First-principles data

| crystal | system | method | remark | result |
|---|---|---|---|---|
| reaction Ru(cod)(CO)3* → Ru(cod)(CO)2* + CO* on Ru(0001) | cod: 1,5-cyclooctadiene | RPBE//rev-vdW-DF2 | a ligand is bound by another atom than usual; the saddle is mainly another motion than the bond's breaking; the top lies below the separated reactants or products | intrinsic activation energy of the surface step, from the adsorbed reactant -0.11 eV |
| reaction CoCp(CO)2* → Co(cyclo[CCHCHCHCH])(CO)2* + H* on Co(0001) | - | r2SCAN+rVV10//rev-vdW-DF2 | the same calculation in rev-vdW-DF2 missed its lab check; its magnetic state may differ from rev-vdW-DF2's; a lower path, on which other bonds change too, may exist | intrinsic activation energy of the surface step, from the adsorbed reactant 0.93 eV; apparent activation energy relative to the gas-phase reactant -1.78 eV |
| reaction CH2NCH2* → CH2N* + CH2* on Si-terminated PtSi(011) (axes b < a < c) | - | r2SCAN+rVV10//rev-vdW-DF2 | the same calculation in rev-vdW-DF2 missed its lab check | intrinsic activation energy of the surface step, from the adsorbed reactant 0.96 eV |
| elementary step H2* → 2H* on Rh(111) with an I precoverage of 6.0 × 10¹⁴ atoms/cm² | in-plane cell area 1.01 nm² | rev-vdW-DF2 | this method missed its lab check on clean surfaces' barriers | intrinsic activation energy of the surface step, from the adsorbed reactant 0.03 eV; reverse activation energy relative to the separately adsorbed products 0.37 eV; apparent activation energy relative to the gas-phase reactant -0.25 eV; E_TS(covered) − E_TS(clean), both relative to the gas phase 0.20 eV |
| decomposition CH2CH* → C2H2* + H* over Al-terminated γ-TiAl(110) | - | RPBE//rev-vdW-DF2 | - | intrinsic activation energy of the surface step, from the adsorbed reactant 0.55 eV |
| reaction CH3N* → CH2N* + H* on Si-terminated ZrSi2(021) (axes c < a < b) | - | optB88-vdW//rev-vdW-DF2 | the same calculation in rev-vdW-DF2 missed its lab check | intrinsic activation energy of the surface step, from the adsorbed reactant 0.93 eV |
| H loss from cyclo[C(CC)CCH(O)CHCHCH]* to the surface, giving cyclo[C(CC)CCH(O)CCHCH]* + H*, on Mo(111) | - | r2SCAN+rVV10//rev-vdW-DF2 | the same calculation in rev-vdW-DF2 missed its lab check | intrinsic activation energy of the surface step, from the adsorbed reactant 1.38 eV |
| reaction dmbd* → CH3C(CH2)C(CH2)CH2* + H* on Al-terminated RuAl(100) | dmbd: 2,3-dimethylbutadiene | RPBE//rev-vdW-DF2 | - | intrinsic activation energy of the surface step, from the adsorbed reactant 1.53 eV; apparent activation energy relative to the gas-phase reactant 0.64 eV |
| Ni(PF3)4(ads) → Ni(PF3)3(ads) + PF3(ads) on mixed-terminated (Ni/Si) NiSi(111) | - | r2SCAN+rVV10//rev-vdW-DF2 | the same calculation in rev-vdW-DF2 missed its lab check | intrinsic activation energy of the surface step, from the adsorbed reactant 0.93 eV; apparent activation energy relative to the gas-phase reactant 0.30 eV |
| AlClF* → AlCl* + F* on the Al-terminated Al3Ti(110) surface | - | rev-vdW-DF2 | this method missed its lab check | intrinsic activation energy of the surface step, from the adsorbed reactant 0.57 eV |
| N loss from adsorbed MoNCl2 to give MoCl2* and N* on β-Mo2N(001) with Mo/N termination | - | optB88-vdW//rev-vdW-DF2 | the same calculation in rev-vdW-DF2 missed its lab check; the saddle has no imaginary mode on a rigid slab; an earlier saddle may be higher | intrinsic activation energy of the surface step, from the adsorbed reactant 1.21 eV |
| the reaction SiI2* → SiI* + I* on Ru/Si-terminated CsCl-type RuSi(110) | - | r2SCAN+rVV10//rev-vdW-DF2 | the same calculation in rev-vdW-DF2 missed its lab check; the top lies below the separated reactants or products | intrinsic activation energy of the surface step, from the adsorbed reactant -0.09 eV; apparent activation energy relative to the gas-phase reactant -3.01 eV |